Simulation summary

1. In3Sb2As [P3m1]: GGA-PBE (remark: doubtful) calculated Vickers hardness (empirical relation) 2.994 GPa